DFT results

According to r²SCAN, amorphous In-Zn oxide (In:Zn = 2:1) (defect-free) (remark: such values missed their lab check; a learned potential made the glass) has an average magnitude of the ¹⁷O quadrupole coupling constant C_Q (mean of 8 melt-quenched structures) of 2.76 MHz, a minimum over 8 quenched structures of the average absolute quadrupolar coupling C_Q for ¹⁷O of 2.62 MHz, a mean absolute ¹⁷O quadrupolar coupling constant C_Q (maximum of 8 quenched samples) of 2.95 MHz, a 1σ dispersion of the mean absolute C_Q(¹⁷O) over 8 quenched samples of 0.10 MHz, an average absolute ⁶⁷Zn quadrupole coupling constant C_Q over 8 quenched models of 20.7 MHz and a lowest average absolute ⁶⁷Zn quadrupole coupling constant C_Q of 8 quenched models of 19.6 MHz.
According to r²SCAN with half a core hole, an O atom (neighbours In at 2.07 Å (which has 5 O), In at 2.10 Å (6 O), In at 2.17 Å (6 O), In at 2.38 Å (6 O)) in amorphous In-Zn oxide (In:Zn = 5:1) (defect-free, quenched sample 4, 1 eV broadening, energy scale calibrated to ZnO's measured peak) (remark: not checked against measurements; a learned potential made the glass) has an oxygen K-edge photoabsorption cross section at peak 1 of 3 of 1.04 Mb, an O K-edge XAS peak cross-section (peak 2 of 3) of 0.81 Mb and an O K-edge absorption cross section at the 3rd of 3 peaks of 0.88 Mb.
According to LDA, wurtzite ZnS with Cd on 8.33% of the cation sites (stress-free, one quasi-random Zn44Cd4S48 cell, single domain) (remark: not checked against measurements) has a d33 of 2.4 pm/V, a d31 of -1.5 pm/V, a d15 of -4.1 pm/V and an effective piezoelectric coefficient d33,f of a clamped film along c of 1.41 pm/V.
At the HSE06-D3(BJ) on r²SCAN+rVV10 geometries level, one Si atom on suspended monolayer hexagonal BN with a tetravacancy of one B and its three bonded neighbours (at the top of the permeation barrier) (remark: bonds of the sheet break open) shows a calculated zone-center energy gap in a periodic sheet of 68 atoms of 2.30 eV.
According to transition-state theory on r²SCAN+rVV10, a single In adatom at a close-packed step of Al(100) (remark: this method missed its lab check on barriers; only a scale, as the barrier is under 3 kT) has a single-path hop rate of a step-attached adatom along the step foot at 400 °C of 1.1e+11 s⁻¹.
At the LAK with a full core hole on r²SCAN geometries level, an O atom (of a hydroxyl; neighbours Ga at 1.92 Å (which has 4 O), Zn at 2.01 Å (4 O), Zn at 2.28 Å (5 O); H at 1.025 Å; 1.02 Å from the defect) at interstitial H (charge +1; as a hydroxyl; nearest metals Ga at 2.2 Å, Ga at 2.4 Å, Zn at 2.5 Å, Zn at 2.7 Å and Zn at 2.9 Å) in a-GaZnO (Ga:Zn = 1:2) (broadening of 1 eV, energy axis shifted so the ZnO peak matches experiment) (remark: such values missed their lab check; a learned potential made the glass) shows an O K-edge onset energy (σ = 0.25 Mb) of 533.81 eV, an O K-edge XAS intensity-weighted average energy (IWAE, 528–548 eV) of 539.81 eV and a position of the only O K-edge absorption peak of 539.1 eV.
According to LAK on r²SCAN geometries, an In atom (bonded to 5 O; to 4 O without the defect; 2.66 Å from the defect) at interstitial H (charge +1; as a hydroxyl; nearest metals Zn at 2.2 Å, In at 2.6 Å, In at 2.7 Å, In at 2.7 Å and In at 2.9 Å) in a-InZnO (In:Zn = 1:1) (remark: such values missed their lab check, which had only other elements; a learned potential made the glass) has a ¹¹⁵In quadrupolar coupling constant C_Q of -340 MHz.
At the r²SCAN+rVV10 level, a parallel bilayer of CdI2-type ZnBr2 on PtSe2 with its upper layer shifted 1/6 of the cell's long diagonal from AbC CaB stacking (sites lettered from the bottom, anions upper-case, strained to a shared lattice, AbC AbC at 1/3) (remark: not checked against measurements) shows a ΔE relative to AbC AbC stacking of 38.75 meV per unit cell, a van der Waals gap (distance between facing atomic planes) of 3.596 Å and an electrostatic potential of the top vacuum region relative to the bottom one of 122.0 mV.
According to HSE06 (partly with r²SCAN force constants) + T-matrix and Boltzmann transport, Co on In's site in ZnInGaO4 (R3m) (ordered model, charge +1, 1 unpaired electron, no free-carrier scattering, 1e20 defects/cm³) (remark: the same calculation in r2SCAN missed its lab check on dopants that give free carriers; the defect's scattering is probably a little low; leaves out scattering by the defect's spin or reorientation; the change in the bonds probably reaches beyond the atoms calculated; the real, disordered material conducts heat much less well) has an average rate of phonon scattering by defects at 0.5 THz of 0.016 ns⁻¹, an average rate of phonon scattering by defects at 1 THz of 0.26 ns⁻¹, an average rate of phonon scattering by defects at 1.5 THz of 1.4 ns⁻¹, an average rate of phonon scattering by defects at 2 THz of 3.7 ns⁻¹, an average rate of phonon scattering by defects at 3 THz of 48 ns⁻¹ and an average rate of phonon scattering by defects at 4 THz of 73 ns⁻¹.
At the r²SCAN level, an O atom (bonded to 2 In and 1 Ga; 2.73 Å from the defect) at interstitial H (charge -1; as H on metal; nearest metals Ga at 1.7 Å, In at 2.3 Å, Ga at 2.9 Å, Ga at 3.2 Å and In at 3.3 Å) in a-InGaO (In:Ga = 3:1) (remark: not checked against measurements; a learned potential made the glass; usually not the lowest form at this charge; without the cell's charged background, about 0.2 eV higher per unit of positive charge; with the core hole its sign may differ) shows a ΔE_B(O 1s, initial state) with respect to the pristine-film O average of -0.61 eV and an O 1s binding energy shift in the initial-state approximation, relative to the same atom without the defect of -0.40 eV.
At the r²SCAN level, Co substituting for Sc at the Σ11 (113)[1-10] symmetric tilt grain boundary in L12 Al3Sc (1.81 solute atoms per nm²) shows a d_min(Co-Al) of 2.42 Å, a d_min(Co-Sc) of 2.91 Å, a Bader charge of the Co solute of -1.82 e and an extra boundary-normal displacement of the grains compared with the clean boundary (positive = expansion) of -0.20 Å.
At the rev-vdW-DF2 level, HCOOH* → HCOO* + H* on Ru(10-15) with 1.2 2,3-dimethylbutadiene molecules per nm² preadsorbed (1.69 nm² cell, dmbd: 2,3-dimethylbutadiene) (remark: not checked against measurements; an adsorbed state may be short-lived) shows a ΔE_rxn (species adsorbed separately) of -1.29 eV.
At the r²SCAN ΔSCF on r²SCAN+rVV10 geometries level, a Cl atom (bonded to Mo) of intact adsorbed MoO2Cl2 on clean Si(100)-p(2×2) surface with asymmetric dimers (surface concentration Γ = 0.85 nm⁻²) (remark: its lab check passed, but had no case like this; at best metastable, as a reacted form is lower; less sure, as electrons probably drifted into a level that the hole pulls down) shows a Cl 2p3/2 BE (vs. E_vac of the adsorbate-free surface, one-point calibration to experiment) of 204.00 eV.
At the RPBE//rev-vdW-DF2 level, CuI on Al-terminated theta-phase CuAl₂(001) with a preadsorbed C₂H₅ density of 6.2 × 10¹⁴ cm⁻² (lateral cell area: 1.46 nm²) (remark: the same calculation in rev-vdW-DF2 missed its lab check on clean surfaces; the surface itself rearranges; the layer rearranges into a higher form than its reference, and a lower one may exist; the layer has a lower arrangement that the search missed) shows a ΔE_ads (negative for stable adsorption) of -1.22 eV and a change in E_ads with respect to the pristine surface (positive = less strongly bound) of 1.33 eV.
At the r²SCAN+rVV10 level, Pb-doped BaTiO₃ perovskite (6 Pb replacing Ba per 8 f.u.) (one SQS realization, zero-stress geometry, s.g. P4mm) (remark: not checked against measurements) shows a maximum deviation of oxygen from its ideal crystallographic position of 0.04 Å.
According to rev-vdW-DF2, Co(CH₂CHCH₂)(CO)₃ adsorbed on the N(CH₃)₂-precovered (2.6 nm⁻²), Co/Si-terminated CoSi(100) surface (lateral cell area: 1.56 nm²) (remark: an adsorbed state may be short-lived) has a smallest bond length between Co of the adsorbate and Si of the surface of 2.42 Å, a minimum Co(ads)-Co(surf) bond distance of 2.65 Å, a smallest bond length between C of the adsorbate and Co of the surface of 1.80 Å, a smallest bond length between C of the adsorbate and Si of the surface of 2.05 Å, a smallest bond length between O of the adsorbate and Co of the surface of 2.08 Å and a length of the longest Co-C bond within the adsorbed species of 2.16 Å.